Calculated properties

Q: What does PBE0-D3(BJ) on r2SCAN+rVV10 geometries give for one Ne atom in amorphous Al2SiO5 (at one cell's bottleneck, in a ring of 3 Al, 3 Si and 6 O atoms, centred 1.69 Å from the nearest atom of the undisturbed glass, closest contact Ne to O 2.36 Å) (remark: not checked against measurements; a learned potential made the glass)?
A: The activation energy for permeation, from the gas phase to the top of the easiest path through the glass is 1.28 eV and the percolation barrier for diffusion through the glass, measured from the deepest site is 1.21 eV.